First-principles data

crystal  case  method  remark  polar cation–anion off-centring along the film normal in cation layer 7 [Å]  polar cation–anion off-centring along the film normal in cation layer 8 [Å]
wurtzite-phase Al0.67Sc0.33N (0001) layer between two grounded Ta-terminated TaN (111) contacts  8 cation planes thick, ordered alloy with zigzag chains of the rarer cation, rock-salt TaN strained to fit the film, abrupt single-domain model, polarized from bottom to top, with one N moved from the film's outermost layer into the electrode at the top interface, one per 55 Å², neutral cell, planes counted from the interface that the polarization points away from  r2SCAN+rVV10  not checked against measurements; the electrode is strained by up to 5.4%; an electrode reconstructed; the defect may be spread over several sites  0.49  0.47